crystal & case & functional & remark & result \\
\hline
gas-phase reaction Al(CH2CHCH2)(CH3)2 → Al(CH2CHCH)(CH3) + CH4 & - & CCSD(T)//PBE0-D3(BJ) & the same calculation in ωB97M-V missed its lab check on main-group barriers & activation enthalpy at 298 K (one step) 206.0 kJ/mol \\
the gas-phase dissociative electron attachment e⁻ + InH2(SMe) → InH2 + SMe⁻ & - & r2SCAN-D4//ωB97X-D3(BJ) & not checked against measurements & thermochemical threshold energy at 0 K 1.29 eV \\
[010]-axis (101) symmetric tilt GB in rutile-structured SnO2 & - & HSE06 & not checked against measurements & grain boundary energy 0.140 J/m² \\
the reaction CH3CNC* + O* → CH2CNC* + OH* on Ru(0001) & - & rev-vdW-DF2 & not checked against measurements & reaction energy (each species adsorbed separately) 0.49 eV \\
zircon-type hafnium silicate & vacancy on the O sublattice (V_O), charge -3, spin 1/2, about Cs symmetry, nucleus: Si with 3 O at 1.77 to 1.78 Å and 1 Hf at 2.53 Å, 2.53 Å from the atom with the most spin & HSE06 & the state is in doubt & net spin on the atom (in its Voronoi cell) 0.225 electrons; net s spin on the atom (in its PAW sphere) -0.003 electrons; net p spin on the atom (in its PAW sphere) 0.043 electrons; net d spin on the atom (in its PAW sphere) 0.018 electrons \\
a-Si3N4 with 4.3 F/nm² and 4.3 NH/nm² & HfCl4 adsorbed, lateral cell area: 1.16 nm² & HSE06-D3(BJ)//r2SCAN+rVV10 & not checked against measurements; one patch of a glass that a learned potential made; the slab has a lower form & molecular adsorption energy (negative if bound) -1.17 eV \\
RhF6* → RhF5* + F* step on the Si-terminated RhSi(011) slab (MnP prototype, axes b < a < c) & - & rev-vdW-DF2 & it probably has a faster way to split & Rh-F distance in the transition state (breaking bond) 2.60 Å; magnitude of the transition state's imaginary frequency (rigid slab) 47 cm-1; net Bader charge on the adsorbate in the transition state -2.23 e; zero-point correction to the forward barrier -0.02 eV \\
surface reaction SiHN(C(CH3)(NCH3))(CH3)(ads) → SiN(C(CH3)(NCH3))(CH3)(ads) + H(ads) on RuSi(110) (CsCl structure type, Ru/Si termination) & - & harmonic transition-state theory on rev-vdW-DF2 & this method missed its lab check on barriers & log10 of the forward rate constant in s⁻¹ (200 °C) -1.2; log10 of the forward rate constant in s⁻¹ (300 °C) 1.0; log10 of the forward rate constant in s⁻¹ (400 °C) 2.6; log10 of the backward rate constant in s⁻¹ (300 °C, per site at unit coverages) 3.2 \\
amorphous Al2O3 surface at a coverage of 7.2 F atoms per nm² & Si atom (in F3Si; bonded to 3 F, and to O and F of the surface) of reacted SiF4 (split into F3Si (on Al, F and O) and F (on Al)), surface coverage 0.90 nm⁻² & HSE06 ΔSCF on r2SCAN+rVV10 geometries & its lab check passed, but had no case like this; one small patch, and a learned potential made the glass; the surface is metastable, as it has a lower form; other products may be lower & core-level Si 2p3/2 binding energy (from the vacuum level of the adsorbate-free surface, calibrated to one measured line) 111.08 eV \\
TiN (100), bare & thiophene adsorbed, lateral cell area: 1.16 nm² & r2SCAN+rVV10 & not checked against measurements & molecular adsorption energy (negative if bound) -1.30 eV \\
pristine Rh(111) & HfCl4 adsorbed, lateral cell area: 0.99 nm² & rev-vdW-DF2//r2SCAN+rVV10 & this method missed its lab check on desorption; its electronic state is in doubt; r2SCAN+rVV10's magnetism here may be an artefact & molecular adsorption energy (negative if bound) -2.13 eV \\
single Cs atom on freestanding 1H-TaS2 monolayer with one S vacancy in the top S layer & - & r2SCAN+rVV10 on rev-vdW-DF2 geometries & not checked against measurements; noisy, as this method makes the sheet falsely magnetic & barrier to pass through the sheet from where it lands (from above) 8.80 eV; barrier to pass through the sheet from where it lands (from below) 8.79 eV \\